Calculated properties

ZnCrSnF6 (#9); r2SCAN+U; average Bader charge of Zn 1.50 e; average Bader charge of Cr 1.58 e; average Bader charge of Sn 1.66 e; average Bader charge of F -0.79 e
V6BP2 (#189); r²SCAN; average Bader charge of V 0.84 e; average Bader charge of B -1.72 e; average Bader charge of P -1.67 e